Computed values

WO2 [I4/mmm] by r2SCAN meta-GGA -> density of states within about 0.4 eV of the Fermi level 1.286 states/eV per atom
tetragonal Cu2SiO4 [I-42d], (001) biaxial strain, ε = +1.6% by WC -> density of states within about 0.4 eV of the Fermi level 0.981 states/eV per atom, spin polarisation near the Fermi level -1.41 %, largest spin moment on one atom 0.019 μB
TaNbPt2Pd8 [C2/m], +4.5% uniaxial strain along [100], other dimensions held by HSE06 hybrid DFT -> density of states within about 0.4 eV of the Fermi level 0.416 states/eV per atom, energy relative to the unstrained cell 26.01 meV/atom, uniaxial stress, positive in tension 11.37 GPa
Ni3ZnC [Pm-3m] by r2SCAN+rVV10 -> density of states within about 0.4 eV of the Fermi level 0.675 states/eV per atom
Ag2PbSeTe2 [Cmc21] by DFT-LDA -> density of states within about 0.4 eV of the Fermi level 0.571 states/eV per atom
tetragonal In2Y6Ga3Si [I4mm] by HSE12+SOC -> density of states within about 0.4 eV of the Fermi level 0.487 states/eV per atom
FeMn3Al2 [P4/mmm] by HSEsol -> density of states within about 0.4 eV of the Fermi level 0.351 states/eV per atom, spin polarisation near the Fermi level -33.50 %, largest spin moment on one atom 3.915 μB
Ta2TiSi3C6 [P3m1], +2.4% shear strain between [0001] and [11-20] by GGA-PBEsol -> density of states within about 0.4 eV of the Fermi level 0.310 states/eV per atom, energy relative to the unstrained cell 0.969 meV/atom, shear stress 1.087 GPa
tetragonal CuPt4 [I4/m] by r2SCAN meta-GGA -> density of states within about 0.4 eV of the Fermi level 1.045 states/eV per atom
HfVN2 [P-6], on the lattice of NbVN2 by GGA-PBEsol -> density of states within about 0.4 eV of the Fermi level 0.583 states/eV per atom
LaGdGa2Al6 [Amm2] by r2SCAN meta-GGA -> density of states within about 0.4 eV of the Fermi level 0.451 states/eV per atom, spin polarisation near the Fermi level -0.48 %, shear modulus (Hill average) 29.40 GPa, Young's modulus (Hill average) 78.32 GPa, highest zone-centre vibration of the computed cell 369.6 cm⁻¹, largest spin moment on one atom 7.236 μB
Mn4Zn3GaSi4 [Amm2], on the lattice of Mn4Zn3GaGe4 by DFT-LDA -> density of states within about 0.4 eV of the Fermi level 0.502 states/eV per atom, spin polarisation near the Fermi level -25.58 %, largest spin moment on one atom 2.385 μB
monoclinic Mg6IrRh2Cu3 [C2/m] by LDA (VWN) -> density of states within about 0.4 eV of the Fermi level 0.339 states/eV per atom
L12 PtAu3 by DFT-LDA -> density of states within about 0.4 eV of the Fermi level 0.472 states/eV per atom
orthorhombic CdPbGeO4 [Pmc2_1], +1.6% biaxial strain parallel to (100), zero out-of-plane strain by MN15-L -> density of states within about 0.4 eV of the Fermi level 0.103 states/eV per atom
tetragonal Ta2Se [P4/nmm] by optB86b-vdW -> density of states within about 0.4 eV of the Fermi level 0.572 states/eV per atom